Simulation summary

At the rev-vdW-DF2 level, Ru(0001) with adsorbed CCCC (remark: this method missed its lab check) shows an E_f (vs. CH4(g), H2(g)) of 6.10 eV.
According to DD-PBE0, a single H substituting for one O in amorphous In–Zn oxide of composition In:Zn = 1:1 (site-averaged, E_F at the CBM, relative to ½O2 and ½H2) (remark: a learned potential made the glass; not checked against measurements; some of its traps are shallow in r2SCAN, and may ionise in a larger cell) has a charged-state formation energy (q = -1) of 4.38 eV.
According to HISS, fluorine interstitial (F_i) in amorphous Ga-Zn oxide with Ga:Zn = 1:5 (fluoride site at q = -1, F–Zn bond lengths 1.93 and 1.99 Å, Fermi level at the CBM, referenced to ½F2) (remark: a learned potential made the glass; not checked against measurements; one site in one model) has a charged-state formation energy (q = -1) of -4.06 eV.
At the HISS level, interstitial F in amorphous InGaZnO4 of low density (5.24 g/cm³) (at a site where it rests at charge -1 as a fluoride ion, with F bonded to Zn at 1.94 Å, Ga at 2.02 Å, Fermi level at the conduction band minimum, against ½F2) (remark: a learned potential made the glass; not checked against measurements; one site in one model; includes a lasting rearrangement of the glass) shows a charged-state formation energy (q = -1) of -3.72 eV.